Calculated properties

PBE gives Ge₂HfO₈Zr (I4̄, #82) a lattice parameter a of 4.905 Å, a lattice parameter c of 10.66 Å, a theoretical density of 7.029 g/cc and an average nearest-neighbor distance of 1.853 Å. rigid-ion Morse (force field) predicts that Mg2Zn3O5 (R3m) (at 1.5 GPa) has a V/N of 11.7 A^3/atom. PET-OMat-S (machine-learned potential) gives BaO₆SrTi₂ (P4/mmm, #123) (P4/mmm configuration, 33% heteroatomic pairs) a V/N of 12.7 A^3/atom. PBEsol predicts that O₈SSi₃ (C2, #5) has an electron effective mass m* of 1.47 m0.